1. NbWMo, thin film exposing the (110) face, about 8 Å thick ({10-10} on the underlying hexagonal axes), with Al for the outermost W: optB88-vdW N(E) within ~0.2 eV of EF 0.844 states/eV per atom
2. Sc4Bi2O(1 0 0) surface [I4/mmm], 6.4 Å film: LDA N(E) within ~0.2 eV of EF 1.270 states/eV per atom
3. SrMgLaIn, (110) film, about 14 Å thick, with Hg for the outermost In: r²SCAN N(E) within ~0.2 eV of EF 0.911 states/eV per atom
4. Cu3InSe4(1 0 0) surface [I-42m], 11.2 Å film: r²SCAN N(E) within ~0.2 eV of EF 0.568 states/eV per atom
5. Ta3Cr(1 1 0) surface [P4/mmm], 6.7 Å film: HISS+SOC N(E) within ~0.2 eV of EF 0.818 states/eV per atom
6. AuCu3-type YbIn3(1 1 1) surface, 13.2 Å film: GGA-PBEsol N(E) within ~0.2 eV of EF 1.176 states/eV per atom
7. TiRhP(10-10) surface [P-62m], 10.8 Å film: MS-PBEl N(E) within ~0.2 eV of EF 0.902 states/eV per atom
8. BaRu2As2, thin film exposing the (101) face, about 8 Å thick (on the ordered crystal's own axes), with P for the outermost As: GGA-PBEsol N(E) within ~0.2 eV of EF 0.849 states/eV per atom
9. MgZr2(10-11) surface [C2/m], 13.7 Å film: r2SCAN+SOC N(E) within ~0.2 eV of EF 0.839 states/eV per atom
10. Ag4Cu [Pmmm], (110) surface, 9.1 Å film: vdW-DF3-opt1 (remark: doubtful) N(E) within ~0.2 eV of EF 0.354 states/eV per atom
11. Ba6IrPt [R-3], (11-20) surface, 11.4 Å film: GGA-PBEsol N(E) within ~0.2 eV of EF 0.982 states/eV per atom
12. MnPd4Al5 [P4/mmm], (110) surface, 8.5 Å film: LDA N(E) within ~0.2 eV of EF 0.480 states/eV per atom, spin polarization around the Fermi energy -17.92 %, largest local magnetic moment (spin contribution) 3.059 μ_B